crystal; case; theory; remark; net Rh atom uptake per ALD cycle at 100 °C [atoms/nm²]
thermal ALD Rh on Rh(111), pulse sequence Rh(CH₂CHCH₂)(CO)₂ → O₂ → CH₃OH; doses: 10 Pa for 2 s then 100 Pa for 10 s then 100 Pa for 10 s, with 5 s purges; a mean-field microkinetic model on rev-vdW-DF2 (worse than guessing on published processes); "this model missed its lab check; the model has no sink for the precursor's carbon, so any that stays limits growth; no growth of Rh, with solid C favoured; that may be false, as this functional puts deposition too far uphill"; 0.00